When a Br dopant on an O site (Br_O) in monoclinic HfO2 (charge +2, spin 1/2, on the O site with 3 Hf at a mean 2.08 Å, about C1 symmetry, nucleus: Hf with 7 O at 2.06 to 2.31 Å and 1 Br at 2.86 Å, 2.17 Å from the atom with the most spin) is calculated with DFT-HSE06 (remark: this charge is never the stable one), the Voronoi atomic spin population ρ is -0.008 electrons, the Np↑ − Np↓ in the atom's PAW sphere is -0.001 electrons and the d-orbital spin population in the atom's PAW sphere is -0.007 electrons.
When a Co dopant on an Y site (Co_Y) in bixbyite Y2O3 (charge -2, spin 1, on the Y site with 6 O at a mean 2.28 Å, about C1 symmetry, nucleus: Y with 6 O at 2.21 to 2.36 Å, 3.26 Å from the atom with the most spin) is calculated with PBEsol on HSE06 geometries, the Voronoi atomic spin population ρ is -0.024 electrons.
When Ni on C's site in C (space group Fd-3m) (charge -1, spin 3/2, about Td symmetry, nucleus: Ni with 4 C at 1.77 Å, part of the defect and with the most spin) is calculated with DFT-HSE06, the Voronoi atomic spin population ρ is 1.450 electrons, the integrated s spin density inside the atomic PAW sphere is 0.001 electrons, the Np↑ − Np↓ in the atom's PAW sphere is 0.223 electrons and the d-orbital spin population in the atom's PAW sphere is 1.117 electrons.
When Bi on Hf's site in HfSiO4 (space group I41/amd) (charge 0, spin 1/2, about D2d symmetry, nucleus: Si with 4 O at 1.62 to 1.63 Å, 3.03 Å from the atom with the most spin, mean of 2 alike) is calculated with r2SCAN on HSE06 geometries, the Voronoi atomic spin population ρ is 0.004 electrons.
We ran PBEsol on HSE06 geometries on Sb on Hf's site in HfZrO4 (space group Pc) (polar orthorhombic phase, Hf and Zr in alternate (001) planes, charge 0, spin 1/2, about C1 symmetry, nucleus: Hf with 7 O at 2.06 to 2.26 Å, 3.69 Å from the atom with the most spin) (remark: this charge is never the stable one) and found that its Voronoi atomic spin population ρ is 0.006 electrons.
We ran DFT-HSE06 on a W dopant on an Al site (W_Al) in AlN (charge -1, spin 2, about Cs symmetry, nucleus: W with 4 N at 2.03 to 2.17 Å, part of the defect and with the most spin) (remark: sensitive to the k-mesh) and found that its Voronoi atomic spin population ρ is 2.496 electrons, its integrated s spin density inside the atomic PAW sphere is 0.201 electrons, its Np↑ − Np↓ in the atom's PAW sphere is 0.024 electrons, its d-orbital spin population in the atom's PAW sphere is 1.993 electrons and its f component of the site's PAW-sphere spin magnetisation is 0.003 electrons.
When a Be dopant on a Ga site neighboring an O dopant on an As site (Be_Ga–O_As) in GaAs (charge -1, spin 1/2, about Cs symmetry, nucleus: Ga with 4 As at 2.45 to 2.46 Å, 4.05 Å from the atom with the most spin, mean of 2 alike) is calculated with DFT-HSE06 (remark: this charge is never the stable one), the Voronoi atomic spin population ρ is 0.026 electrons, the integrated s spin density inside the atomic PAW sphere is 0.009 electrons, the Np↑ − Np↓ in the atom's PAW sphere is 0.011 electrons and the d-orbital spin population in the atom's PAW sphere is 0.003 electrons.
When a Pt dopant on a Mg site (Pt_Mg) in MgO (charge 0, spin 1, about Oh symmetry, nucleus: Pt with 6 O at 2.23 Å, part of the defect and with the most spin) is calculated with DD-PBE0 on HSE06 geometries, the Voronoi atomic spin population ρ is 1.380 electrons.